Computed values

Task: estimate the PBE result for Cu substituting for Cd (3-fold site) in Cd2AsCl (space group P3m1) (under -1.2% of biaxial strain in the (0001) plane (on the ordered crystal's own axes), 25% Cu).
Answer: a 4.454 angstrom and ⟨d⟩ from the doped site to its 3 NNs 2.572 angstrom

Q: What does PBEsol give for P substituting for O (site 1 of 2) in SnSiO4 (space group C2221) (1 in 16)?
A: The a is 7.439 angstrom, the b lattice parameter is 7.346 angstrom, the c-axis lattice parameter is 7.518 angstrom, the avg. dopant–NN distance is 2.250 angstrom and the per-atom volume change ΔV/V_0 is 5.177 %.

Experimentally, PdSe2 (distorted pyrite-type orthorhombic, Pbca) has a density of 6.77 g/cm³.
Q: What does PBE give for PdSe₂ (space group Pa3̄)?
A: The a is 6.268 angstrom, the density is 7.129 g/cm³, the mean NN distance is 2.500 angstrom and the shortest nearest-neighbor distance is 2.436 angstrom.

Q: What does PBE+D3(BJ) give for substitutional As on the Te site (next to 1 Bi and 2 Sb) in BiSbTe₃ (space group Cm) (doped with 8.33% arsenic)?
A: The a is 15.62 angstrom, the b lattice parameter is 4.315 angstrom, the c-axis lattice parameter is 9.144 angstrom, the ⟨d⟩ from the doped site to its 3 NNs is 2.777 angstrom and the per-atom volume change ΔV/V_0 is -2.964 %.

As measured, SnS2 (P63mc) has a = 3.645 Å (4H). As measured, SnS2 (α) has a density of 4.5 g/cm³.
Q: What does PBE+D3(BJ) give for 4H-SnS₂ (space group P6₃mc)?
A: The a is 3.666 angstrom, the c-axis lattice parameter is 11.64 angstrom, the density is 4.483 g/cm³, the mean NN distance is 2.582 angstrom and the mean interlayer spacing ⟨d⟩ is 5.818 angstrom.

Q: What does PBEsol give for In₂GaAlAs₄ (space group R3m)?
A: The a is 4.159 angstrom and the c-axis lattice parameter is 40.79 angstrom.

Task: estimate the PBE result for Cs₂PdHgI₆ (space group I4/mmm).
Answer: a 8.674 angstrom, c-axis lattice parameter 11.93 angstrom, density 4.936 g/cm³, mean NN distance 3.001 angstrom and mean bond length at the Cs site for 12-fold coordination 4.313 angstrom

Task: estimate the PBE+D3(BJ) result for NbSSe (space group P3̄m1).
Answer: a 3.367 angstrom, c-axis lattice parameter 12.19 angstrom, density 5.659 g/cm³, mean NN distance 2.505 angstrom and mean interlayer spacing ⟨d⟩ 6.094 angstrom

Q: What does PBEsol give for substitutional Ru on the Ir site in SrIr₂ (space group Fd3̄m) (substituted fraction x = 1/16)?
A: The a is 7.655 angstrom, the ⟨d⟩ from the doped site to its 6 NNs is 2.684 angstrom and the per-atom volume change ΔV/V_0 is 0.298 %.

Q: What does PBEsol give for substitutional O on the N site (next to 6 Nb) in Nb₂WCN₂ (space group P3m1) (substituted fraction x = 1/8)?
A: The a is 2.922 angstrom, the c-axis lattice parameter is 8.578 angstrom, the ⟨d⟩ from the doped site to its 6 NNs is 2.236 angstrom and the per-atom volume change ΔV/V_0 is 0.110 %.

Task: estimate the PBEsol result for substitutional Ga on the Pt site (site 1 of 2) in Mo₃Mn₃Pt₂ (space group P6̄m2) (doped with 25% gallium).
Answer: a 5.437 angstrom, c-axis lattice parameter 4.232 angstrom, ⟨d⟩ from the doped site to its 12 NNs 2.705 angstrom and per-atom volume change ΔV/V_0 0.215 %

Task: estimate the PBEsol result for CoNiCu (space group P3m1).
Answer: a 2.462 angstrom and c-axis lattice parameter 6.098 angstrom

As measured, PbSe (Fm-3m) has a = 6.12 Å (cubic, 298 K).
Task: estimate the rev-vdW-DF2 result for rock salt PbSe (space group Fm3̄m).
Answer: a 6.167 angstrom

Task: estimate the PBE result for substitutional O on the N site (next to 6 Sc) in Sc₅AlN₆ (space group C2/m) (substituted fraction x = 1/12).
Answer: a 16.29 angstrom, b lattice parameter 3.138 angstrom, c-axis lattice parameter 5.453 angstrom, ⟨d⟩ from the doped site to its 6 NNs 2.271 angstrom and per-atom volume change ΔV/V_0 -0.463 %

Task: estimate the r2SCAN result for C substituting for B in GaB2As3 (space group Imm2) (25% C).
Answer: a 3.653 angstrom, b lattice parameter 10.64 angstrom, c-axis lattice parameter 5.031 angstrom, ⟨d⟩ from the doped site to its 4 NNs 2.103 angstrom and per-atom volume change ΔV/V_0 -0.454 %

Task: estimate the rev-vdW-DF2 result for Cl substituting for S in WSTe (space group P-6m2) (1 in 8).
Answer: a 3.360 angstrom, c-axis lattice parameter 13.27 angstrom, ⟨d⟩ from the doped site to its 3 NNs 2.560 angstrom and per-atom volume change ΔV/V_0 1.046 %

Q: What does r2SCAN give for TiVSiGe (space group Pmm2)?
A: The a is 2.914 angstrom, the b lattice parameter is 8.136 angstrom and the c-axis lattice parameter is 4.895 angstrom.

Task: estimate the PBE result for substitutional Br on the S site in Be₄Se₃S (space group P4̄3m) (substituted fraction x = 1/4).
Answer: a 5.136 angstrom, ⟨d⟩ from the doped site to its 4 NNs 2.487 angstrom and per-atom volume change ΔV/V_0 1.874 %

Task: estimate the PBEsol result for Ge₃Si₁₃ (space group Cm).
Answer: a 25.41 angstrom, b lattice parameter 3.882 angstrom, c-axis lattice parameter 6.711 angstrom and interaxial angle β in the conventional cell 95.00 °

Task: estimate the PBEsol result for substitutional Al on the Mg site in Cs₂Mg₂Br₃I₃ (space group P6̄m2) (substituted fraction x = 1/6).
Answer: a 7.945 angstrom, c-axis lattice parameter 6.729 angstrom, ⟨d⟩ from the doped site to its 6 NNs 2.795 angstrom and per-atom volume change ΔV/V_0 0.213 %

When unstrained NbN (WC type, P-6m2) is measured, a = 2.95 Å (Nb-rich limit of homogeneity range).
Task: estimate the PBEsol result for WC-type NbN (space group P-6m2) (under +0.75% of biaxial strain in the (0001) plane).
Answer: a 2.956 angstrom and c-axis lattice parameter 2.848 angstrom

Task: estimate the r2SCAN+D3(BJ) result for Zr₃PtS₄Te₄ (space group Pm).
Answer: a 6.504 angstrom, b lattice parameter 3.817 angstrom and c-axis lattice parameter 12.56 angstrom

Q: What does r2SCAN give for NaSbO₂ (space group C2/c)?
A: The a is 7.513 angstrom, the b lattice parameter is 7.528 angstrom, the c-axis lattice parameter is 5.544 angstrom, the density is 4.799 g/cm³, the mean NN distance is 2.058 angstrom and the interaxial angle β in the conventional cell is 128.7 °.

Q: What does r2SCAN give for substitutional As on the Si site (next to 3 Hf, 2 Si and 4 Ti) in HfTiSi₂ (space group Pmn2₁) (substituted fraction x = 1/16)?
A: The a is 3.711 angstrom, the b lattice parameter is 6.688 angstrom, the c-axis lattice parameter is 5.127 angstrom, the ⟨d⟩ from the doped site to its 9 NNs is 2.663 angstrom and the per-atom volume change ΔV/V_0 is 0.388 %.